DFT results

PBEsol ΔSCF on r2SCAN+rVV10 geometries predicts that a Cl atom (in Cl3Si; bonded to Si; one of 3 alike) of the adsorbed product of the step O-SiMe3* + SiCl4 → O-SiCl3* + SiMe3Cl (earlier: SiMe3(NMe2) binds at O-H and loses NMe2 as HNMe2) on α-cristobalite SiO2 (101) with silanol number α_OH = 4.9 nm⁻² (single silanols) (coverage 0.61 per nm²) (remark: its lab check passed, but had no case like this; the product may have lower forms) has a Cl 2p3/2 core-electron binding energy (CEBE) from the adsorbate-free substrate's vacuum level on a scale anchored to one measured line of 206.18 eV.